Formula & Case & Theory & Remark & Activation barrier from reactants adsorbed at infinite separation [eV] \\
\hline
Ir(cod)* + O* → Ir* + cyclo[CH(O)CH$_{2}$CH$_{2}$CHCHCH$_{2}$CH$_{2}$CH]* on Ir(100) & cod: 1,5-cyclooctadiene & rev-vdW-DF2 & this method missed its lab check; only an estimate, as no saddle converged & 2.53 \\